Calculated properties

Crystal  Space group  expt.  Theory  Remark  E_f [eV atom⁻¹]
Rh2PdAl3  #123  -  PBEsol  -  -1.01
Cr12Sn3Si  Fm-3  -  MACE-MPA-0 (machine-learned potential)  -  0.15
Ti2WP2  #127  -  r2SCAN  -  -0.93
TaNbW2Ru4Co8  I4mm  -  r2SCAN  -  0.02
MnPdNiGa  #119  -  r2SCAN  -  -0.46
Ti4Ru5Sn  #123  -  vdW-DF3-opt1  doubtful: it includes the strain energy of another functional's geometry  -0.65
PdTe5  P2/m  -  r2SCAN  -  -0.14
HfTaIr6  #225  -  r2SCAN  -  -0.83
Hf2NiC  #63  -  HSE06  doubtful: it includes the strain energy of another functional's geometry  -0.75
Ca3MgO4  #65  -  r2SCAN  -  -3.10
GdPdSb  #186  -  r2SCAN  -  -1.16
CrFe3Co4  #42  -  PBEsol  -  0.02
Mg4GaSn  #123  -  SevenNet-l3i5 (machine-learned potential)  -  -0.15
ordered InTe0.25S0.75  #6  -  PBEsol+D3  doubtful: it includes the strain energy of another functional's geometry  -0.54
Ti2TaMn  P4/mmm  -  MACE-MPA-0 (machine-learned potential)  -  -0.11
Sn3SbBi3  P-1  -  TM  doubtful: it includes the strain energy of another functional's geometry  0.01
Lu8O8H5F3  R3m  -  HSE06  -  -2.94
ordered Mg2Zn0.5Cd0.5Zr2  #65  -  r2SCAN  -  -0.07
VO  R-3m  VO (face-centred cubic, Fm-3m): formation enthalpy -431.8 kJ/mol (298 K)  HSE06  doubtful: it includes the strain energy of another functional's geometry  -1.71
InAl2P2Sb  P3m1  -  SevenNet-0 (machine-learned potential)  -  -0.34
LaAuAlGa5  #99  -  r2SCAN  -  -0.45
ordered LiAl0.5Ga0.5Te2  #82  -  PET-MAD-S 1.6 (machine-learned potential)  -  -0.82
CuInSnSe4  I-4  -  PET-MAD-S 1.6+D3(BJ) (machine-learned potential)  -  -0.49
LaPt4CuAlGa  #10  -  PET-OMat-S (machine-learned potential)  -  -0.81